First-principles data

- gas-phase reaction Sr(acac)2 + H2O → Sr(OH)(acac) + Hacac, acac: acetylacetonato: ωB97M(2)//PBE0-D3(BJ) (remark: not checked against measurements) enthalpy of reaction at 298 K 125.0 kJ/mol
- gas-phase reaction BH3 + H2S → BH2(SH) + H2: PBE0-D3(BJ) (remark: not checked against measurements) enthalpy of reaction at 298 K -93.8 kJ/mol, reaction entropy ΔS_r (298 K, 1 bar) -18 J/(mol K)